First-principles data

Formula & System & Theory & Remark & Result \\
\hline
low-density a-InGaZnO$_4$ (ρ = 5.24 g/cm³) & O atom (bonded to 3 In and 1 Zn; 2.84 Å from the defect) at interstitial H (charge -1; as H on metal; nearest metals In at 1.8 Å, In at 2.8 Å, Ga at 3.0 Å, Zn at 3.2 Å and In at 3.3 Å) & DFT-r2SCAN & such values missed their lab check; a learned potential made the glass; usually not the lowest form at this charge; includes a lasting rearrangement of the glass; the sign means little, as η is near 1 & C_Q(¹⁷O) 1.55 MHz; EFG asymmetry parameter η 0.91 \\
a-SiO$_2$ (4.1 OH/nm²) & reaction O-[C4H12NSi]* + HfI4 → O-HfI3* + [C4H12NSi]I at a full inhibitor layer of bis(dimethylamino)dimethylsilane (bound by SiMe2(NMe2)2 + H* → SiC4H12N* + C2H7N; 2.1 per nm²), less one molecule per cell,, 1.45 nm² periodic slab, gas held at 10 Pa & transition-state theory on optB88-vdW//r²SCAN+rVV10 & not checked against measurements; one patch of a glass that a learned potential made; the reference layer relaxed to a lower form; the slab has a lower form; with estimated vibrations & log₁₀ of the net reaction rate per surface site (s⁻¹) at 150 °C, side reactions ignored -10.0; log₁₀ of the net reaction rate per surface site (s⁻¹) at 250 °C, side reactions ignored -8.4; log₁₀ of the net reaction rate per surface site (s⁻¹) at 350 °C, side reactions ignored -7.3 \\